Computed values

Within PET-OMat-S (machine-learned potential), rhombohedral Fe4Rh (R-3m) is found to have a compression modulus of 122 GPa. Within MACE-MPA-0 (machine-learned potential), trigonal ordered InP0.5Sb0.5 (P3m1) is found to have a compression modulus of 50 GPa. Within PET-MAD-S 1.6 (machine-learned potential), orthorhombic SiTi (Cmmm) is found to have a compression modulus of 133 GPa. Within LDA, rhombohedral CsLaTe2 (R-3m) is found to have a compression modulus of 31 GPa. Within WC, trigonal Cu2GaInO4 (P-3m1) is found to have a compression modulus of 144 GPa. Within r²SCAN, Pt (Fm-3m) is found to have a compression modulus of 274 GPa. Measurements on Pt (Fm-3m) find a bulk modulus of 277 GPa (fcc). cubic AuNi2Sn (Pm-3m) was studied in MACE-MPA-0 (machine-learned potential), where its compression modulus equals 144 GPa. Within PET-OMAD-S (machine-learned potential), SrHfPt2 (Amm2) is found to have a compression modulus of 61 GPa. Within WC, Ga5PAs4 (I-4) is found to have a compression modulus of 74 GPa. L12 Ir3Ta was studied in GGA-PBE, where its compression modulus equals 327 GPa. Within PET-OMAD-S (machine-learned potential), Sc4Ga3PN8 (Pm) is found to have a compression modulus of 148 GPa. Within MACE-MPA-0 (machine-learned potential), Sc3AlN (Pm-3m) (on the lattice of Sc3InN) is found to have a compression modulus of 87 GPa. Within MACE-MPA-0 (machine-learned potential), InBNAs (P3m1) is found to have a compression modulus of 73 GPa. rhombohedral As2In4NP (R3m) was studied in PET-MAD-S 1.6 (machine-learned potential), where its compression modulus equals 69 GPa. TaNbV2O10 (P4) was studied in PET-OMAD-S (machine-learned potential), where its compression modulus equals 86 GPa. Within PET-OMat-S (machine-learned potential), cubic MgNa3Se4Y (P-43m) is found to have a compression modulus of 37 GPa.